At the hybrid DFT (HSE06) level, the (110) surface of BiNbO4 (Cmc2_1, #36) (slab thickness = 11.3 Å) shows an E_surf of 0.4 J/m2.
At the PET-OMat-S (machine-learned potential) level, the (100) surface of UCuBi2 (P4/nmm, #129) (slab thickness = 6.8 Å) (remark: not the ground state) shows an E_surf of 0.7 J/m2.
According to DFT (r2SCAN), the (110) surface of PdAg2F5 (C2/c, #15) (slab thickness = 9.6 Å) (remark: doubtful: it includes the strain energy of another functional's geometry) has an E_surf of 0.4 J/m2.
At the PET-OMat-S (machine-learned potential) level, the (110) surface of MoMnAs (F-43m) (11.9 Å film) shows an E_surf of 1.8 J/m2.
According to DFT (PBEsol), the (100) surface of HoCuAs2 (P4/nmm, #129) (slab thickness = 3.9 Å) has an E_surf of 1.1 J/m2.
At the r²SCAN+SOC level, the (100) surface of Pd8Te (I4/mmm, #139) (slab thickness = 8.3 Å) (remark: doubtful: it includes the strain energy of another functional's geometry) shows an E_surf of 1.6 J/m2.
According to DFT (PBEsol), the (110) surface of Zr8Sn (I4/mmm, #139) (slab thickness = 20.4 Å) has an E_surf of 1.8 J/m2.
At the hybrid DFT (HSE06) level, the (100) surface of ScPd7Ge2 (I4/mmm, #139) (slab thickness = 4.0 Å) (remark: doubtful: it includes the strain energy of another functional's geometry) shows an E_surf of 1.4 J/m2.
According to r²SCAN+rVV10, the (110) surface of Zr4N (Cmce) (8.4 Å film) has an E_surf of 2.5 J/m2.
According to PET-OMat-S (machine-learned potential), the (110) surface of HfZrCoNi (Amm2, #38) (slab thickness = 7.6 Å) has an E_surf of 1.6 J/m2.
At the optB88-vdW level, the (100) surface of ZrS2 (P2_1/m, #11) (slab thickness = 9.6 Å) (remark: doubtful: it includes the strain energy of another functional's geometry) shows an E_surf of 0.4 J/m2.
According to DFT (r2SCAN), the (110) surface of ScPdAg (I4mm, #107) (slab thickness = 9.7 Å) has an E_surf of 1.2 J/m2.
According to r²SCAN+rVV10+SOC, the (100) surface of Ca2Pd2Bi (P4/mbm, #127) (slab thickness = 3.9 Å) has an E_surf of 1.0 J/m2.
According to DFT (PBEsol), the (11-20) surface of ZrInSeS (R3m) (5.4 Å film) has an E_surf of 0.7 J/m2.
According to optB88-vdW, the (100) surface of BaIr2Sn2 (P4/nmm, #129) (slab thickness = 9.1 Å) (remark: doubtful: it includes the strain energy of another functional's geometry) has an E_surf of 0.8 J/m2.
According to hybrid DFT (HSE06), the (10-10) surface of Y3RhIn2Al3 (P-62m, #189) (slab thickness = 12.3 Å) (remark: doubtful: it includes the strain energy of another functional's geometry) has an E_surf of 1.3 J/m2.
According to DFT-LDA, the (11-20) surface of NiBiTe (P3m1, #156) (slab thickness = 4.0 Å) (remark: doubtful: it includes the strain energy of another functional's geometry) has an E_surf of 0.7 J/m2.
At the r²SCAN+SOC level, the (110) surface of TiV2Ir (Ama2) (9.8 Å film) (remark: doubtful: it includes the strain energy of another functional's geometry) shows an E_surf of 3.1 J/m2.
At the r²SCAN+rVV10 level, the (10-11) surface of Zr2N2Se (P6_3/mmc, #194) (slab thickness = 6.1 Å) shows an E_surf of 1.8 J/m2.
According to SevenNet-l3i5 (machine-learned potential), the (010) surface of Cs3IrF6 (C2/m, #12) (slab thickness = 12.8 Å) has an E_surf of 0.2 J/m2.
According to r²SCAN+SOC, the (110) surface of Ta4W3Mo4 (C2/m) (8.9 Å film) (remark: doubtful: it includes the strain energy of another functional's geometry) has an E_surf of 3.2 J/m2.
According to HISS, the (001) surface of Ru4Ni (Immm, #71) (slab thickness = 19.6 Å) (remark: doubtful: it includes the strain energy of another functional's geometry) has an E_surf of 2.8 J/m2.
According to DFT-LDA, the (101) surface of V8Cr (I4/mmm, #139) (slab thickness = 5.6 Å) (remark: doubtful: it includes the strain energy of another functional's geometry) has an E_surf of 3.2 J/m2.
At the hybrid DFT (HSE06) level, the (0001) surface of Mg6Ir2Ag (P-3m1) (8.5 Å film) (remark: doubtful: it includes the strain energy of another functional's geometry) shows an E_surf of 1.1 J/m2.